the reaction CH3CHCHC* → CH2CHCHC* + H* on Si-terminated ZrSi2(021) (axes c < a < b) by harmonic transition-state theory on rev-vdW-DF2 (remark: this method missed its lab check on barriers) -> log10 k_fwd (s⁻¹) at 200 °C -0.1, log10 k_fwd (s⁻¹) at 300 °C 2.2, log10 k_fwd (s⁻¹) at 400 °C 3.9, log10 of the reverse rate constant in s⁻¹ at 300 °C, per site at unit coverages -0.3
a-InGaZnO4 cooled at a rate of 3 × 10¹² K/s, Zn atom (bonded to 4 O; 2.99 Å from the defect) at an O vacancy (charge +2; the missing O was bonded to 1 In, 1 Ga and 2 Zn; nearest metals Zn at 2.1 Å, Zn at 2.3 Å, In at 2.5 Å, Zn at 3.0 Å and Ga at 3.1 Å) by HSE06 on r²SCAN geometries (remark: such values missed their lab check; a learned potential made the glass; includes a lasting rearrangement of the glass) -> ⁶⁷Zn C_Q -19.9 MHz
a-InGaZnO (In:Ga:Zn = 4:2:3), O atom (bonded to 2 In and 1 Ga; 2.78 Å from the defect) at an O vacancy holding one H (charge +1; as H on metal; the missing O was bonded to 3 In and 1 Zn; nearest metals In at 1.9 Å, Zn at 2.0 Å, In at 2.5 Å, In at 3.1 Å and Zn at 3.5 Å) by r2SCAN (remark: such values missed their lab check; a learned potential made the glass) -> NQCC C_Q for ¹⁷O 4.12 MHz, quadrupolar asymmetry 0.18
gas-phase reaction BiMe → Bi + Me by a collision-limit estimate on CCSD(T)//PBE0-D3(BJ) (remark: not checked against measurements) -> upper limit of log10 k∞ (k∞ in s⁻¹) at 200 °C -2.1, upper limit of log10 k∞ (k∞ in s⁻¹) at 300 °C 1.0, upper limit of log10 k∞ (k∞ in s⁻¹) at 400 °C 3.2
wurtzite GaN (P63mc), interstitial W, charge +3, spin 1/2, about Cs symmetry, nucleus: Ga with 4 N at 1.90 to 1.97 Å, 2.95 Å from the atom with the most spin, mean of 2 alike by HSE06 -> ⁶⁹Ga quadrupole coupling constant -24.3 MHz, η_EFG 0.88, N↑ − N↓ in the atom's Voronoi cell 0.011 electrons, site-projected net spin of s character (PAW sphere) 0.006 electrons, spin-up minus spin-down p occupation in the atom's PAW sphere 0.004 electrons, d-orbital spin population in the atom's PAW sphere 0.004 electrons
first intermediate in the aqueous cleavage of the Ge-O bond of Ge(OH)3-OH by HF2⁻, 3 further explicit waters, etchant at 1 mol/L, associative path; at this point: adduct by ωB97M-V/SMD//B3LYP-D4 -> Ge-O Wiberg bond order (bond to the leaving group) 0.68, IAO atomic charge at the Ge centre 1.76 e, q_IAO(leaving O) -0.85 e, Wiberg bond order of the new Ge–F bond 0.46
corundum (Al2O3), (C_O + H_i) complex, charge +1, C1 symmetry, local vibrational mode: the 3rd highest of 3, a bend or wag of H across its bond to C by r2SCAN -> fractional contribution of the defect's hydrogen atom to the kinetic energy of the mode 0.88, fractional contribution of the defect's carbon atom to the kinetic energy of the mode 0.05, mode kinetic energy fraction on O at 1.71 Å from the defect's C 0.04, inclination to the c axis of the motion of the hydrogen atom in the defect 36 °
O–Tl pair (neutral atoms, isolated), lowest electronic state obtained, classical binary collision, repulsive part of the potential only, energy in the centre-of-mass frame by scalar-relativistic Hartree-Fock (remark: not checked against measurements) -> diffusion cross-section Q⁽¹⁾ at E = 100 eV 3.30 Å², diffusion cross-section Q⁽¹⁾ at E = 300 eV 1.98 Å², diffusion cross-section Q⁽¹⁾ at E = 1000 eV 1.01 Å², diffusion cross-section Q⁽¹⁾ at E = 3000 eV 0.488 Å²